Simulation summary

amorphous InGaZnO4, O atom (bonded to 1 In and 2 Ga; 2.76 Å from the defect) at an O vacancy holding one H (charge +1; as H on metal; the missing O was bonded to 1 In, 1 Ga and 2 Zn; nearest metals Ga at 1.9 Å, Zn at 2.3 Å, Zn at 2.4 Å, In at 2.5 Å and Zn at 3.2 Å)
functional: HSE06 on r²SCAN geometries
remark: such values missed their lab check; a learned potential made the glass
¹⁷O quadrupole coupling constant (C_Q): 6.45 MHz